Computed values

r2SCAN+rVV10 with HSE06 band edges predicts that HfNBr on CdPSe3 has a conduction band step from CdPSe₃ to HfNBr of -0.169 eV.
r2SCAN+rVV10 with HSE06 band edges gives PdF₄ (100) covered by MgB₉N (0001) a valence band step from PdF₄ to MgB₉N of 0.995 eV and a conduction band step from PdF₄ to MgB₉N of 0.393 eV.
r2SCAN+rVV10 predicts that a Nb₂AlC (101̄0)/SrTe (100) stack (remark: this method failed a lab check: work of separation) has a work of separation W_sep of 0.846 J/m^2.
r2SCAN+rVV10 predicts that a Zr₅Si₃ (101̄0)/ScPtSb (110) stack (remark: this method failed a lab check: work of separation) has a work of separation W_sep of 3.00 J/m^2.
r2SCAN+rVV10 with HSE06 band edges predicts that the Sb (011̄2)–single-layer SnO interface (remark: this method failed a lab check: a barrier's change between two contacts, against spectra) has a φ_Bn of 1.88 eV and a φ_Bp of 2.11 eV.
r2SCAN+rVV10 predicts that an In (101)/Ni₃S₂ (101̄1) stack has a work of separation W_sep of 1.23 J/m^2, a shortest nearest-neighbor distance across the interface of 2.67 Å and a CPD of -0.672 eV.
r2SCAN+rVV10 with HSE06 band edges gives B₆O (011̄2) covered by Ag₂BaSnSe₄ (001) a valence band step from B₆O to Ag₂BaSnSe₄ of 1.27 eV and a conduction band step from B₆O to Ag₂BaSnSe₄ of -0.665 eV.
r2SCAN+rVV10 predicts that a Pt₂Ge (101̄0)/CoSi₂ (110) stack, coincidence cell 3 has a work of separation W_sep of 3.32 J/m^2, a shortest nearest-neighbor distance across the interface of 2.34 Å and a CPD of 0.103 eV.
r2SCAN+rVV10 predicts that a cubic C (110)/Cs₂PtCl₆ (110) stack has a shortest nearest-neighbor distance across the interface of 1.91 Å.
r2SCAN+rVV10 gives a SrCaSi (001)/rhombohedral Al₂O₃ (0001) stack a work of separation W_sep of 2.10 J/m^2, a shortest nearest-neighbor distance across the interface of 2.34 Å and an interface dipole barrier of 1.20 eV.
r2SCAN+rVV10 predicts that a MoP (101̄0)/BaHBr (001) stack has a shortest nearest-neighbor distance across the interface of 2.97 Å and an interface dipole barrier of 0.293 eV.
r2SCAN+rVV10 with HSE06 band edges predicts that P-6m2 NbN(10-10) on P-4m2 Ga2AsP(100) [zincblende (110)] (remark: this method failed a lab check: a barrier's change between two metals on one substrate) has a φ_Bn of 0.279 eV and a φ_Bp of 1.48 eV.
r2SCAN+rVV10 predicts that the Au (001)/BaO (110) interface has an equilibrium interfacial distance d_0 of 2.68 Å.
r2SCAN+rVV10 with HSE06 band edges gives XeF₃ (010) covered by tetragonal PbTiO₃ (100) a valence band step from XeF₃ to PbTiO₃ of 2.41 eV and a conduction band step from XeF₃ to PbTiO₃ of 1.03 eV.
r2SCAN+rVV10 with HSE06 band edges gives a TiSi (110) contact to Zn₃Mo₂O₉ (001) (remark: this method failed a lab check: a barrier's change between two metals on one substrate) a φ_Bn of 1.42 eV and a φ_Bp of 2.98 eV.
a dielectric-dependent hybrid + SOC gives Sr0.5Pb0.5SnO3/SrSnO3 on Sr0.5Pb0.5SnO3(001) a valence band step from SrSnO₃ to Sr₀.₅Pb₀.₅SnO₃ of 1.06 eV, a computed energy gap of Sr₀.₅Pb₀.₅SnO₃ of 3.29 eV and a computed energy gap of SrSnO₃ of 4.22 eV.
r2SCAN+rVV10 predicts that Fm-3m Ca(100) on P-3m1 La2O2S(01-11) (remark: this method failed a lab check: work of separation) has a work of separation W_sep of 1.04 J/m^2.
r2SCAN+rVV10 predicts that the Pt (001)/Sr-terminated SrHfO₃ (101) interface has an equilibrium interfacial distance d_0 of 2.41 Å.
r2SCAN with HSE06 band edges gives a film of Cd₃Fe on a-Al₂O₃ (remark: a learned potential made the glass; doubtful) a φ_Bp of 4.45 eV.
r2SCAN with HSE06 band edges gives TaN on In2AsP(001) (remark: this method failed a lab check: a barrier's change between two contacts on one III–V crystal; this method failed a lab check: a barrier's change between two nitrides or other such compounds on Si or Ge) a φ_Bn of 0.0601 eV and a φ_Bp of 0.691 eV.
r2SCAN+rVV10 gives a RbYS₂ (0001)/GaAs (111)A stack, coincidence cell 2 a work of separation W_sep of 0.284 J/m^2, a shortest nearest-neighbor distance across the interface of 3.60 Å and an interface dipole barrier of -1.67 eV.
DFT-r2SCAN predicts that hexagonal CoZn₃ [No. 194] has a formation energy of -0.01 eV per atom.
r2SCAN+rVV10 predicts that a Si₃Ge (112) [diamond structure (110)]/InSb (110) stack has a work of separation W_sep of 1.33 J/m^2, a shortest nearest-neighbor distance across the interface of 2.56 Å and an interface dipole barrier of 0.637 eV.
r2SCAN+rVV10 with HSE06 band edges predicts that Pnma Sb2S3(100) on P-43m Cu3TaSe4(110) has a valence band step from Cu₃TaSe₄ to Sb₂S₃ of -1.04 eV and a conduction band step from Cu₃TaSe₄ to Sb₂S₃ of -1.65 eV.